Computed values

Q: What does MACE-MPA-0 (machine-learned potential) give for ScGa2AlN4 [Amm2] (+1.5% uniaxial strain along [100], other dimensions held)?
A: The energy difference ΔE with respect to the unstrained lattice is 2.458 meV/atom and the uniaxial stress (+ tensile, − compressive) is 4.257 GPa.

Task: estimate the optB88-vdW result for La3AlO [Pm-3m].
Answer: lowest optical-branch frequency at the BZ center (negative for an imaginary mode) 96.07 cm^-1

Q: What does GAM give for Ni3In2Se2 [R-3m] (at 4 GPa)?
A: The density of states within about 0.2 eV of the Fermi energy is 0.520 states/eV per atom.

Task: estimate the HSE06 result for La2Ge2Se [R-3m].
Answer: atomic volume 26 Å³/atom

Task: estimate the r2SCAN result for ZrMo2N3 [P4/nmm].
Answer: atomic volume 11 Å³/atom

Task: estimate the MACE-MPA-0 (machine-learned potential) result for atokite (Pd3Sn) (+1% biaxial strain in the (110) plane).
Answer: energy difference ΔE with respect to the unstrained lattice 2.479 meV/atom and mean in-plane stress σ_∥ (positive = tensile) 2.369 GPa

Task: estimate the LDA result for Rb2Sb2STe3 [P1] (remark: doubtful: it includes the strain energy of another functional's geometry).
Answer: formation enthalpy -0.5 eV/atom

Task: estimate the r2SCAN result for HfZr2MoN4 [P3m1].
Answer: lattice parameter along the a axis 3.090 angstrom, length of lattice vector c 11.03 angstrom, density 9.342 g/cm^3 and mean nearest-neighbour (NN) spacing 2.225 angstrom